The point defect Fe_Ti in tetragonal Ti2Ag (I4/mmm) (site fraction 1/18) was studied in HSE06, where its near-Fermi-level density of states (DOS, window half-width ≈ 0.4 eV) equals 0.433 states/eV per atom, its electron spin polarization in an energy window around EF equals 0.66 %, its net magnetic moment of the simulation cell (spin only) equals 4.974 μB and its maximum local spin moment equals 3.507 μB.
The (110) surface of Pd8Zn2Sb (C2/m) (7.7 Å film) was studied in PBEsol, where its computed bandgap energy equals 0.00 eV.
Within r²SCAN, the (110) tetragonal NiCuAl surface (I4mm) (8.2-Å-thick slab) is found to have a nearest-neighbor distance averaged over all atoms of 2.414 Å, a slab thickness between the outermost nuclei of 6.344 Å and a shortest nearest-neighbor distance of 2.346 Å.
Within WC, monoclinic Ti3VMoC5 (Cm) is found to have a near-Fermi-level density of states (DOS, window half-width ≈ 0.4 eV) of 0.360 states/eV per atom and a Ti3V2C5–Ti3Mo2C5 mixing energy (C2/m endmembers as reference) of -3.031 meV atom⁻¹.
Bi substituting for Ti in NiAs-type TiSe (P63/mmc) (1 in 18) was studied in HSE06, where its near-Fermi-level density of states (DOS, window half-width ≈ 0.4 eV) equals 0.452 states/eV per atom.
Within PBEsol, the neutral point defect Li_Cu in orthorhombic KLiCu2Cl4 (I222) (32 atoms per supercell, pure elements as reference) is found to have a formation energy E_f of -2.38 eV.
monoclinic V2SnO6 (Cm) was studied in r²SCAN, where its Sn–neighbour distance averaged over the 6 closest atoms equals 2.057 Å and its V–neighbour distance averaged over the 6 closest atoms equals 1.951 Å.
Within HISS, the (11-20) surface of Rb3Na2AuSb2 (R-3m) (11.5 Å film) is found to have an electron affinity χ of 1.94 eV.